First-principles data

| compound | symmetry | functional | result |
|---|---|---|---|
| Al7Hf | Fm-3m, No. 225 | r²SCAN | ε″ (interband, 0.5 eV) 206; ε″ (interband, 0.75 eV) 98; ε″ (interband, 1 eV) 82; ε″ (interband, 1.25 eV) 52; ε″ (interband, 1.5 eV) 37; ε″ (interband, 2 eV) 18 |
| Ni2HfGe | P63/mmc | r²SCAN | ε″ (interband, 0.5 eV) 3.4; ε″ (interband, 0.75 eV) 15; ε″ (interband, 1 eV) 39; ε″ (interband, 1.25 eV) 30; ε″ (interband, 1.5 eV) 16; ε″ (interband, 2 eV) 15 |
| WTeS | F-43m, No. 216 | r²SCAN | ε″ (interband, 0.5 eV) 32; ε″ (interband, 0.75 eV) 20; ε″ (interband, 1 eV) 4.6; ε″ (interband, 1.25 eV) 11; ε″ (interband, 1.5 eV) 11; ε″ (interband, 2 eV) 5.3 |
| Zn2LaCaSi2 | P-3m1, No. 164 | r²SCAN | ε″ (interband, 0.5 eV) 7.3; ε″ (interband, 0.75 eV) 10; ε″ (interband, 1 eV) 12; ε″ (interband, 1.25 eV) 17; ε″ (interband, 1.5 eV) 16; ε″ (interband, 2 eV) 21 |
| Ni9MoTi2 | P4/mmm, No. 123 | r²SCAN | ε″ (interband, 3 eV) 23; ε″ (interband, 5 eV) 6.7 |
| Sc2ZrZn6 | P6/mmm | r²SCAN | ε″ (interband, 3 eV) 8.9; ε″ (interband, 5 eV) 10 |
| Al2Pd3Mn | P4/mmm, No. 123 | r²SCAN | ε″ (interband, 3 eV) 8.5; ε″ (interband, 5 eV) 6.6 |
| HfRhSr2O6 | Fm-3m, No. 225 | r²SCAN | ε″ (interband, 0.5 eV) 1.0; ε″ (interband, 0.75 eV) 0.20; ε″ (interband, 1 eV) 0.06; ε″ (interband, 1.25 eV) 0.01; ε″ (interband, 1.5 eV) 0.02; ε″ (interband, 2 eV) 0.30 |
| Ga4In2Ca3 | C2/m, No. 12 | r²SCAN | ε″ (interband, 3 eV) 16; ε″ (interband, 5 eV) 5.1 |
| Ga2NiTi3 | P4/mmm, No. 123 | r²SCAN | ε″ (interband, 0.5 eV) 63; ε″ (interband, 0.75 eV) 37; ε″ (interband, 1 eV) 31; ε″ (interband, 1.25 eV) 24; ε″ (interband, 1.5 eV) 23; ε″ (interband, 2 eV) 18 |
| L12 Fe3Ge | - | r²SCAN | ε″ (interband, 3 eV) 11; ε″ (interband, 5 eV) 8.1 |
| PdRhMgGe | F-43m, No. 216 | r²SCAN | ε″ (interband, 0.5 eV) 60; ε″ (interband, 0.75 eV) 25; ε″ (interband, 1 eV) 12; ε″ (interband, 1.25 eV) 9.3; ε″ (interband, 1.5 eV) 8.9; ε″ (interband, 2 eV) 8.1 |
| ZrHfCTe | R3m, No. 160 | r²SCAN | ε″ (interband, 0.5 eV) 12; ε″ (interband, 0.75 eV) 33; ε″ (interband, 1 eV) 29; ε″ (interband, 1.25 eV) 24; ε″ (interband, 1.5 eV) 19; ε″ (interband, 2 eV) 14 |
| MoWLaSi2C | Pmmm, No. 47 | r²SCAN | ε″ (interband, 3 eV) 15; ε″ (interband, 5 eV) 9.8 |
| ZnIr2Sr | R-3m, No. 166 | r²SCAN | ε″ (interband, 3 eV) 9.8; ε″ (interband, 5 eV) 5.7 |
| Au2AgY3 | P4/mmm, No. 123 | r²SCAN | ε″ (interband, 0.5 eV) 54; ε″ (interband, 0.75 eV) 49; ε″ (interband, 1 eV) 26; ε″ (interband, 1.25 eV) 11; ε″ (interband, 1.5 eV) 6.1; ε″ (interband, 2 eV) 5.2 |